First-principles data

Calculations on NbPSe (space group Immm) (r2SCAN structure, axes a < b < c) with r²SCAN+SOC yield a product ρλ of resistivity and mean free path (constant mean free path, along a) of 21.0 ×10⁻¹⁶ Ω m², a product ρλ of resistivity and mean free path (constant mean free path, along b) of 19.6 ×10⁻¹⁶ Ω m², a product ρλ of resistivity and mean free path (constant mean free path, along c) of 39.8 ×10⁻¹⁶ Ω m² and a product ρλ of resistivity and mean free path (constant mean free path, from the conductivity's mean over directions) of 24.2 ×10⁻¹⁶ Ω m². With DD-PBE0 on HSE06 geometries, we obtain for Ga_Si-Cᵢ in silicon-I (charge 0, spin 1/2, about C2v symmetry, nucleus: Si with 1 C at 1.82 Å and 3 Si at 2.33 to 2.46 Å, 1.82 Å from the atom with the most spin, mean of 2 alike) (remark: the isotropic part lacks core polarization) an isotropic ²⁹Si hyperfine coupling a of 26.2 MHz and an axial ²⁹Si hyperfine coupling b (A∥ = a + 2b) of -0.29 MHz. With HSE06 on r²SCAN geometries, we obtain for an O atom (bonded to 1 In, 1 Ga and 1 Zn at 1.79 to 2.14 Å) in low-density amorphous structure of InGaZnO₄ at 5.24 grams per cubic centimetre (defect-free, quenched sample 8) (remark: such values missed their lab check; a learned potential made the glass) a quadrupole coupling C_Q of ¹⁷O of 4.25 MHz. Calculations on a free pair of neutral lithium and gold atoms (lowest electronic state found, head-on collision, by centre-of-mass energy) with scalar-relativistic ωB97M-V (remark: not checked against measurements) yield a distance of closest approach (at 1 eV) of 1.546 Å, a distance of closest approach (at 3 eV) of 1.443 Å, a distance of closest approach (at 10 eV) of 1.245 Å, a distance of closest approach (at 30 eV) of 1.015 Å, a distance of closest approach (at 100 eV) of 0.758 Å and a distance of closest approach (at 300 eV) of 0.545 Å.